Computed values

With r2SCAN+U, we obtain for the (110) surface of CrSnGeO6 [P42nm] (ending in 2 O over O) a specific surface energy of 0.95 J m⁻².
With r2SCAN+rVV10, we obtain for a (010) slab of monoclinic Se6Sr5Y [C2/m, #12] (terminated by 2 Sr, with 2 Se beneath) a specific surface energy of 0.88 J m⁻².
With r2SCAN meta-GGA, we obtain for a (10-1) slab of titanite-type CaO5Si2 [C2/c, #15] (terminated by a half layer of SiO2, with O beneath) a specific surface energy of 0.99 J m⁻².
Calculations on a (001) slab of orthorhombic AsSSc [Pnma, #62] (Sc-terminated, with S beneath) with r2SCAN meta-GGA yield a specific surface energy of 0.82 J m⁻².
Calculations on a (100) slab of tetragonal AsCuGa2Te2 [I-4m2, #119] (AsCuGa2Te2-terminated, with AsCuGa2Te2 beneath) with r2SCAN+rVV10 yield a specific surface energy of 0.64 J m⁻².
With r2SCAN meta-GGA, we obtain for the (10-11) surface of BaHgSn [P63/mmc] (ending in half a plane of Ba over Hg) a specific surface energy of 0.59 J m⁻².
With r2SCAN meta-GGA, we obtain for a (010) slab of monoclinic O6Ti2Zr [Cm, #8] (O6Ti2Zr-terminated, with O6Ti2Zr beneath) a specific surface energy of 0.97 J m⁻².
Calculations on a (100) slab of tetragonal Al2Fe5Si [I4/mmm, #139] (Al2Fe5Si-terminated, with Al2Fe5Si beneath) with r2SCAN meta-GGA yield a specific surface energy of 1.87 J m⁻².